Simulation summary

r2SCAN+rVV10 predicts that an isolated Ru adatom on Cu(111) covered with 0.25 ML of I (remark: this method missed its lab check on metal adatoms; functionals disagree on its spin; the added element's arrangement is assumed; one such structure, met by chance) has an adsorption energy from the free atom, once it has entered or rearranged the surface of -4.425 eV.
r2SCAN+rVV10 gives a single Ir adatom on W(110)-(2×1)-O with 0.5 ML of O in threefold hollow sites (remark: this method missed its lab check on metal adatoms; one such structure, met by chance) an adsorption energy from the free atom, once it has entered or rearranged the surface of -6.805 eV.
RPBE predicts that an isolated Mo adatom on Co(0001) covered with 0.25 ML of C (remark: the same calculation in r2SCAN+rVV10 missed its lab check on metal adatoms; the added element's arrangement is assumed; one such structure, met by chance) has an adsorption energy from the free atom, once it has entered or rearranged the surface of -6.567 eV.
r2SCAN+rVV10 predicts that a single Ru adatom on a 2-ML pseudomorphic Pt film on Ru(0001) (remark: this method missed its lab check on metal adatoms; probably depends on the cell's size; the added element's arrangement is assumed; one such structure, met by chance) has an adsorption energy from the free atom, once it has entered or rearranged the surface of -5.267 eV.